Compound	Space group	Theory	Result
PtGaSi	P4/nmm	r2SCAN	minimum Pt–Si interatomic distance 2.44 angstrom; minimum Pt–Ga interatomic distance 2.63 angstrom
monoclinic Ca₂INiO₆	P2₁/c, #14	r2SCAN+U	minimum I–O interatomic distance 1.99 angstrom; minimum Ni–O interatomic distance 2.06 angstrom; minimum Ca–O interatomic distance 2.34 angstrom
cubic AlAuSr	P2₁3, #198	r2SCAN	minimum Au–Al interatomic distance 2.48 angstrom; minimum Sr–Au interatomic distance 3.28 angstrom
tetragonal Al₄Ca₂Pt₃Si	P-4m2, #115	r2SCAN	minimum Pt–Al interatomic distance 2.49 angstrom; minimum Al–Si interatomic distance 2.53 angstrom; minimum Ca–Al interatomic distance 3.18 angstrom